Simulation summary

1. gas-phase dissociation SiMe3Et → SiMe2Et + CH3: ωB97M-V//ωB97X-D3(BJ) (remark: not checked against measurements) bond dissociation energy at 0 K 4.02 eV
2. aminated monoclinic HfO2(001) with 3.8 nm⁻² of bridging NH2 and 3.8 nm⁻² of bridging OH, etch step *Hf + *OH + HBr(g) → *Hf-Br + H2O(g) (HBr turning OH into H2O), 1.06 nm² slab cell: r2SCAN+rVV10 (remark: the surface is metastable, as it has a lower form) zero-point correction to the activation barrier (from the adsorbed state) -0.04 eV, zero-point correction to the transition-state energy (relative to the separated reactants) 0.01 eV, zero-point correction to the adsorption energy before reaction 0.05 eV
3. β-Si3N4(0001) with 6.0 NH2 and 6.0 NH per nm², gain peak (mostly the N-H stretch of weakly hydrogen-bonded NH bonded to two Si) in the infrared difference spectrum (after less before, reacting groups only, field normal to the surface, 20 cm-1 line width) of the step N-H* + Si(nPr)Cl3 → N-Si(nPr)Cl2* + HCl, 1.5 nm² cell: r2SCAN+rVV10 (remark: such values missed their lab check in r2SCAN+rVV10; the product may have lower forms) harmonic wavenumber 3461 cm-1
4. Ti(N(CH3)2)Cl2 adsorbed on Si/Ti-terminated C54-TiSi2(131) (axes a < b < c): rev-vdW-DF2 (remark: this method missed its lab check) formation energy (against Ti(s), CH4(g), NH3(g), HCl(g) and H2(g)) -4.77 eV
5. zincblende Si0.5Ge0.5 [No. 216], H–O complex (H_i–O_i), an ordered alloy, charge -1, Cs symmetry, local vibrational mode: the 7th highest of 8, in a phonon gap: DFT (r2SCAN) (remark: its lab check passed, but had no case like this) harmonic wavenumber 313 cm-1, harmonic wavenumber (¹⁸O in place of ¹⁶O at the defect's O) 308 cm-1, harmonic wavenumber (³⁰Si in place of ²⁸Si at a Si 1.60 Å from the defect's H) 309 cm-1
6. methylated amorphous SiO2 with 2.8 Si-CH3/nm² and 1.4 OH/nm² (model of SiOCH), reaction O-H* + SnCl4 → O-SnCl3* + HCl, surface cell area 1.45 nm², p = 10 Pa: transition-state theory on r2SCAN+rVV10 (remark: this method missed its lab check on sticking probabilities; one patch of a glass that a learned potential made; the slab may have a lower form) Arrhenius activation energy of the reaction from the adsorbed state (250 °C) 0.66 eV, log10 of the prefactor of the reaction from the adsorbed state in s⁻¹ (250 °C) 12.5, log10 of the rate constant of the reaction from the adsorbed state in s⁻¹ (250 °C) 6.2, log10 of the reverse rate constant in s⁻¹ (250 °C) 9.7, log10 of the reaction probability per collision (250 °C) -6.1
7. cubic silicon [No. 227], [11-2] shear on (111) at fixed hydrostatic p = 4 GPa, other σij relaxed, σ and ε taken with respect to the unsheared state at p: RPBE true shear stress (at 21% shear strain) 6.85 GPa, true shear stress (at 24.5% shear strain) 7.03 GPa, true shear stress (at 28% shear strain) 7.15 GPa, true shear stress (at 31.5% shear strain) 6.95 GPa
8. gas-phase dissociative ionization e⁻ + Zr(OiPr)2 → Zr(OiPr)⁺ + OiPr + 2 e⁻: r2SCAN-D4//ωB97X-D3(BJ) (remark: not checked against measurements; a ground state's spin is unsure) thermochemical threshold energy at 0 K 10.56 eV
9. bare GaAs(110) surface, reaction AsH3(g) → AsH2* + H* (dissociative adsorption; AsH2 goes to the Ga atom and H to the As atom) at two bonded surface atoms (bare Ga and bare As), in-plane supercell area 1.35 nm²: r2SCAN+rVV10 (remark: not checked against measurements) adsorption energy before reaction (negative if bound) -0.66 eV, reaction energy (from the separated reactants to the product) -0.73 eV
10. sinoite (disilicon dinitride oxide), substitutional Fe on the Si site, charge -2, spin 2, about C1 symmetry, nucleus: Si with 1 O at 1.64 Å and 3 N at 1.64 to 1.75 Å, 3.04 Å from the atom with the most spin: r2SCAN on HSE06 geometries net spin on the atom (in its Voronoi cell) 0.006 electrons
11. gaseous [YPh3]2: PBE0-D3(BJ) shortest Y-C distance (centre to ligand) 2.309 Å, longest Y-C distance (centre to ligand) 2.776 Å, intrinsic atomic orbital charge on the central Y 1.14 e, Bader charge on the central Y 2.00 e, distance between the two central atoms 4.108 Å
12. gas-phase dissociative ionization e⁻ + Pt(MeCp) → Pt + MeCp⁺ + 2 e⁻: B2GP-PLYP-D3(BJ)//ωB97X-D3(BJ) (remark: not checked against measurements; a ground state's spin is unsure) thermochemical threshold energy at 0 K 10.66 eV
13. In-Ga-Zn oxide (amorphous, 1:3:6 metal atomic ratio), Zn atom (bonded to 4 O; 3.19 Å from the defect) at interstitial H (charge +1; as a hydroxyl; nearest metals Zn at 2.5 Å, In at 2.5 Å, Zn at 2.8 Å, In at 2.8 Å and Zn at 2.8 Å): LAK on r2SCAN geometries (remark: such values missed their lab check; a learned potential made the glass) quadrupole coupling C_Q of ⁶⁷Zn -15.0 MHz
14. dissociative attachment process e + PbCl3 → Cl⁻ + PbCl2 in the gas phase: B2GP-PLYP-D3(BJ)//ωB97X-D3(BJ) (remark: not checked against measurements) thermochemical threshold energy at 0 K -2.52 eV
15. gaseous Rh(MeCp)(C2H4)2: PBE0-D3(BJ) dipole moment 1.15 D, HOMO energy -5.66 eV, computed HOMO-LUMO gap 5.29 eV, zero-point energy 580.4 kJ/mol, standard entropy at 298 K 452 J/(mol K), harmonic wavenumber of the strongest infrared band 3133 cm-1
16. a-InGaZnO4 (low density, 5.53 g/cc), O atom (bonded to 4 In; 3.03 Å from the defect) at an O vacancy (charge 0; the missing O was bonded to 2 In and 1 Ga; nearest metals Ga at 1.8 Å, In at 1.8 Å, In at 2.7 Å, Ga at 2.9 Å and Zn at 3.3 Å): HSE06 on r2SCAN geometries (remark: such values missed their lab check; a learned potential made the glass) quadrupole coupling C_Q of ¹⁷O -2.15 MHz
17. amorphous Ta2O5 with 4.7 OH per 100 Å² of surface, reaction O-[C4H12NSi]* + MoCl5 → O-MoCl4* + [C4H12NSi]Cl at a full inhibitor layer of bis(dimethylamino)dimethylsilane (bound by SiMe2(NMe2)2 + H* → SiC4H12N* + C2H7N; 3.1 per nm²), less one molecule per cell,, in-plane cell area 1.27 nm²: optB88-vdW//r2SCAN+rVV10 (remark: not checked against measurements; an unconfirmed saddle; one patch of a glass that a learned potential made; other bonds change too; the slab has a lower form) transition-state energy (relative to the separated reactants) 0.53 eV
18. cubic nickel disilicide [No. 225], B randomly substituted for Si, Si-site fraction 18%, overall site fraction 12.1/100: r2SCAN on PBEsol geometries density of states at the Fermi level 0.17 states/(eV atom)
19. cyclo[C(CH(CH3)2)CH2CH2C(CH3)CHCH] adsorbed on Ru(10-15): r2SCAN+rVV10//rev-vdW-DF2 (remark: the same calculation in rev-vdW-DF2 missed its lab check) adsorption energy (negative if bound) -3.80 eV, formation energy (against CH4(g) and H2(g)) 6.03 eV
20. As-substituted Si3Ge (P-4m2, 3.12% of Ge atoms replaced, dopant density 3.8×10²⁰ cm⁻³), ordered alloy, periodic dopants in charge state q = 0, undoped lattice parameters from r2SCAN, w/o SOC: LAK on r2SCAN geometries (remark: the same calculation in HSE06 missed its lab check) optical effective mass along c (undoped host with as many electrons in rigid bands) 0.368 m_e, optical effective mass perpendicular to c (undoped host with as many electrons in rigid bands) 0.487 m_e
21. aqueous Si-Ge scission with OH⁻ as the etching species (Si(OH)3-GeH3 cluster for SiGe), 3 additional explicit H₂O, etchant at 1 mol L⁻¹, associative reaction path: ωB97M-V/C-PCM//B3LYP-D4 (remark: this method missed its lab check; the change with temperature is unreliable; ωB97M-V's barriers for Ge and SiGe are far above those from measured etch rates) log10 of the Eyring rate per bond in s⁻¹ (80 °C, 1 mol/L of etchant) 4.6
22. a-Ga-Zn-O (cation ratio Ga:Zn = 2:1), O atom (bonded to 2 Ga and 2 Zn; 2.98 Å from the defect) at interstitial H (charge -1; as H on metal; nearest metals Ga at 1.6 Å, Ga at 2.1 Å, Ga at 2.9 Å, Zn at 3.1 Å and Zn at 3.2 Å): LAK on r2SCAN geometries (remark: such values missed their lab check; a learned potential made the glass; usually not the lowest form at this charge; includes a lasting rearrangement of the glass; the sign means little, as η is near 1) quadrupole coupling C_Q of ¹⁷O 4.16 MHz
23. gaseous Ru(C6H6)(C4H6), name: (benzene)(butadiene)ruthenium: ωB97M-V//ωB97X-D3(BJ) (remark: not checked against measurements) vertical ionization energy 6.83 eV, adiabatic ionization energy 6.26 eV
24. Si2H6 adsorbed on hydroxylated rutile SnO2(110), with 4.7 terminal OH and 4.7 bridging OH per nm², coverage 0.78 per nm², intact: r2SCAN+rVV10 (remark: at best metastable, as a reacted form is lower in r2SCAN+rVV10) deformation energy of the surface 0.00 eV, deformation energy of the adsorbate 0.00 eV, interaction energy of the deformed adsorbate and surface -0.39 eV, nonlocal dispersion term of the adsorption energy -0.26 eV
25. 4H-silicon carbide [No. 186], As–C complex (As_Si–C_i), 4H polytype, charge 0, spin 1/2, on the hexagonal site of Si, about Cs symmetry, nucleus: C with 4 Si at 1.85 to 1.91 Å, 2.64 Å from the atom with the most spin, mean of 2 alike: r2SCAN on HSE06 geometries (remark: in a test radical the isotropic part was over 25% off the all-electron value) isotropic ¹³C hyperfine coupling a 26.1 MHz, axial ¹³C hyperfine coupling b (A∥ = a + 2b) 2.94 MHz
26. one Nb atom on free-standing pristine monolayer InSe: HSE06+rVV10 on r2SCAN+rVV10 geometries (remark: not checked against measurements; a trap on the path costs more to leave; the highest hop lies on one face, not in the crossing) barrier to pass through the sheet from where it lands 0.10 eV
27. Mo(110), with half a layer of O in threefold hollows (2×1), I atom (bonded to 3 Mo of the surface; one of 2 alike) of reacted SiH2I2 (split into SiH2 (on O) and 2 × I (on Mo)), coverage 0.89 per nm²: PBEsol ΔSCF on r2SCAN+rVV10 geometries (remark: not checked against measurements; other products may be lower) core-level I 3d5/2 binding-energy shift (relative to I bonded to Si in gaseous SiH2I2, after adding the adsorbate-free surface's work function) -1.81 eV
28. In-Ga-Zn oxide (amorphous, 5:1:6 metal atomic ratio), Zn atom (bonded to 4 O; 3.30 Å from the defect) at interstitial H (charge +1; as a hydroxyl; nearest metals Zn at 2.2 Å, Zn at 2.3 Å, Zn at 2.4 Å, In at 2.8 Å and In at 2.9 Å): LAK on r2SCAN geometries (remark: such values missed their lab check; a learned potential made the glass) quadrupole coupling C_Q of ⁶⁷Zn 12.9 MHz
29. single interstitial Cu atom in a-Zr2Al2O7, ensemble mean over amorphous models, lowest-energy site in each: DFT (r2SCAN) (remark: not checked against measurements; a learned potential made the glass; charge or spin leaves the guest in some cells) transition level above valence band (+1/-1) 3.34 eV
30. Hf(OMe)4 adsorbed on hydroxylated anatase TiO2(001), with 4.7 terminal OH per nm², undissociated, 0.78 molecules/nm²: r2SCAN+rVV10 (remark: the real surface's reconstruction is left out) deformation energy of the surface 2.89 eV, deformation energy of the adsorbate 2.63 eV, interaction energy of the deformed adsorbate and surface -8.31 eV, nonlocal dispersion term of the adsorption energy -0.92 eV
31. the gas-phase silylation WOCl4 + SiH4 → WO(SiH3)Cl3 + HCl: transition-state theory with Eckart tunneling on PW6B95-D3(BJ)//ωB97X-D3(BJ) (ωB97X-V for some structures) (remark: not checked against measurements) log10 of the rate constant in cm³ molecule⁻¹ s⁻¹ (100 °C, high-pressure limit) -30.8, log10 of the rate constant in cm³ molecule⁻¹ s⁻¹ (200 °C, high-pressure limit) -27.0, log10 of the rate constant in cm³ molecule⁻¹ s⁻¹ (300 °C, high-pressure limit) -24.4, log10 of the rate constant in cm³ molecule⁻¹ s⁻¹ (400 °C, high-pressure limit) -22.6
32. the aqueous cleavage of the Si-Si bond of SiH2(OH)-SiH2PH2 (a cluster model of phosphorus-doped silicon) by OH⁻, 3 further explicit waters, etchant at 1 mol/L, associative path: ωB97M-V/SMD//B3LYP-D4 (remark: this method missed its lab check; in ωB97M-V/SMD it lies below a neighboring minimum, so is no barrier from that side) Gibbs energy of the second transition state relative to the separated reactants (Si-Si breaks, 25 °C) 11.1 kJ/mol